At the r²SCAN level, orthorhombic AlLiS$_{4}$Si in Pnma, no. 62 shows a shear modulus of 42 GPa and a Young's modulus of 102 GPa.
At the r²SCAN level, rhombohedral Ba$_{2}$KO$_{12}$SrTa$_{2}$Ti$_{2}$ in R$\bar{3}$m, no. 166 shows a shear modulus of 113 GPa and a Young's modulus of 281 GPa.
According to r2SCAN+rVV10, TaOBr3 in C2/m has a shear modulus of 17 GPa and a Young's modulus of 41 GPa.
At the r²SCAN level, orthorhombic metaboric acid in Pna2$_{1}$, no. 33 shows a shear modulus of 72 GPa and a Young's modulus of 163 GPa.
According to r2SCAN+rVV10, monoclinic Ir$_{4}$RuSe$_{4}$Te$_{6}$ in C2/m, no. 12 has a shear modulus of 58 GPa and a Young's modulus of 147 GPa.
According to r2SCAN+U, rhombohedral Mg$_{15}$NiO$_{16}$ in R$\bar{3}$m, no. 166 has a shear modulus of 133 GPa and a Young's modulus of 317 GPa.
At the r²SCAN level, Ti2H3Se in P-3m1 shows a shear modulus of 28 GPa and a Young's modulus of 72 GPa.
At the r²SCAN level, cubic vanadium monoxide in Pm$\bar{3}$m, no. 221 shows a shear modulus of 158 GPa and a Young's modulus of 390 GPa.
According to r2SCAN+rVV10, luzonite-type In3GaAs4 in P-43m has a shear modulus of 32 GPa and a Young's modulus of 82 GPa.
According to r²SCAN, tetragonal N$_{2}$VZn in I$\bar{4}$2d, no. 122 has a shear modulus of 58 GPa and a Young's modulus of 157 GPa.
At the r²SCAN level, rhombohedral O$_{8}$PbPt$_{4}$Rh$_{3}$ in R$\bar{3}$m, no. 166 shows a shear modulus of 51 GPa and a Young's modulus of 139 GPa.
According to PBEsol, tetragonal MgPd$_{5}$Te$_{2}$ in I4/mmm, no. 139 has a shear modulus of 27 GPa and a Young's modulus of 67 GPa.
At the r²SCAN level, trigonal Ge$_{3}$MgO$_{6}$ in P312, no. 149 shows a shear modulus of 66 GPa and a Young's modulus of 169 GPa.
According to r²SCAN, trigonal B$_{4}$C$_{3}$ScZr$_{4}$ in P$\bar{3}$m1, no. 164 has a shear modulus of 192 GPa and a Young's modulus of 445 GPa.
At the r2SCAN+U level, monoclinic Cu$_{4}$O$_{8}$Sr$_{3}$ in P2$_{1}$/c, no. 14 shows a shear modulus of 36 GPa and a Young's modulus of 96 GPa.
At the r²SCAN level, monoclinic magnesium cobaltite in P2/m, no. 10 shows a shear modulus of 111 GPa and a Young's modulus of 275 GPa.
At the r²SCAN level, cubic N$_{26}$Sc$_{19}$Zr$_{8}$ in Fm$\bar{3}$m, no. 225 shows a shear modulus of 167 GPa and a Young's modulus of 401 GPa.
According to r2SCAN+rVV10, monoclinic B$_{5}$GeSi in C2/m, no. 12 has a shear modulus of 142 GPa and a Young's modulus of 331 GPa.
At the r²SCAN level, trigonal MoScTc$_{7}$Zr$_{3}$ in P3m1, no. 156 shows a shear modulus of 33 GPa and a Young's modulus of 93 GPa.
At the r²SCAN level, tetragonal B$_{2}$InIr$_{5}$Lu$_{2}$ in P4/mbm, no. 127 shows a shear modulus of 99 GPa and a Young's modulus of 258 GPa.
According to r2SCAN+rVV10, orthorhombic GeKNbO$_{5}$ in Pna2$_{1}$, no. 33 has a shear modulus of 41 GPa and a Young's modulus of 102 GPa.
At the r²SCAN level, tetragonal In$_{2}$NZr$_{4}$ in I4$_{1}$/amd, no. 141 shows a shear modulus of 57 GPa and a Young's modulus of 148 GPa.
According to r²SCAN, A15 Mo$_{3}$Re has a shear modulus of 126 GPa and a Young's modulus of 332 GPa.
According to r²SCAN, tetragonal AlGaRu in I4mm, no. 107 has a shear modulus of 126 GPa and a Young's modulus of 309 GPa.